Calculated properties

Within mBEEF, A-type yttria is found to have a computed smallest direct gap of 5.310 eV. In experiments on Y2O3 (Ia-3), the band gap is 5.6 eV (approximate). Within DD-PBE0, MgCdZn₂S₄ in I-42m, no. 121 is found to have a computed band gap of 3.5 eV. Within r2SCAN meta-GGA, CaMgZn₂Al in I-4m2, no. 119 (remark: doubtful: two programs disagree under PBEsol) is found to have a cell volume per atom of 21 Å3/atom. Within r2SCAN+D3(BJ)-ATM, Al4CO4 in Cmc21 (+1% uniaxial strain along [010]) (remark: without LO-TO splitting) is found to have a maximum zone-center phonon frequency (no LO-TO splitting) of 921 cm-1.